Calculations on PtAu₂ (space group R-3m) with r²SCAN yield a Pt 5d contribution to N(EF) in states per eV per Pt atom of 0.69 and an Au 5d contribution to N(EF) in states per eV per Au atom of 0.084.